Simulation summary

compound & symmetry & method & remark & energy of mixing from NaLa2TaO6 and NaLa2TaS6 in the R3 structure [meV/atom] \\
\hline
NaLa2TaS5O & P1 & PBEsol & doubtful: the cell and its end members may not have kept one structure & -29.72 \\